When Mg4Cl3FAt4 [I-42m] is calculated with rVV10 (remark: without LO-TO splitting), the ω_max(Γ) is 313 cm⁻¹.
When Ce2CuO4 [Cmce] is calculated with DFT-r2SCAN, the heat of formation is -2.8 eV/atom.
When RbMg4PAs2 [P4/mmm] is calculated with optPBE-vdW, the Debye temperature from elastic constants is 275.1 K.
We ran DFT-PBEsol on AlZr4InC2 [P-6m2] (remark: without LO-TO splitting) and found that its ω_max(Γ) is 585 cm⁻¹.
When Bi4O7 [P-1] (ε_biax = -1.5% in the (100) plane) is calculated with DFT-r2SCAN, the E_strain is 3.951 meV per atom and the half-trace of the in-plane stress tensor (compression negative) is -2.774 GPa.
We ran r2SCAN+rVV10 on Al2Te5 [Cmc21] and found that its average volume per atom is 33 A^3/atom.
When Cr4N [Cmmm] (at a pressure of 7.5 GPa) is calculated with DFT-r2SCAN, the lattice parameter along the a axis is 5.480 Å, the lattice parameter b is 6.787 Å, the c lattice constant is 2.705 Å, the ρ is 7.328 g/cm^3, the ⟨dNN⟩ is 1.909 Å and the minimum first-shell distance around N is 1.903 Å.
We ran HLE16 on Ag4ICl3 [Pm-3m] and found that its electron band mass is 0.34 mₑ.
We ran DFT-PBEsol on Pt2NiCuAl2 [R3m] and found that its average volume per atom is 16 A^3/atom.
When BeZnPb2As4 [I-4] is calculated with MACE-MPA-0 (machine-learned potential), the heat of formation is 0.0 eV/atom.
We ran PET-OMat-S (machine-learned potential) on Ba4TeSI2 [P2/m] and found that its Voigt–Reuss–Hill shear modulus is 11.42 GPa, its VRH-averaged elastic modulus E is 29.40 GPa, its Poisson's ratio (Hill) is 0.287, its aggregate compressional wave velocity VP is 2.823 km s⁻¹, its transverse sound velocity vt of the polycrystalline aggregate is 1.542 km s⁻¹ and its Debye temperature from elastic constants is 147.7 K.
When RbZnAuS2 [Cmme] is calculated with DFT-r2SCAN (remark: doubtful), the directionally averaged hole effective mass (harmonic mean) is 0.421 mₑ.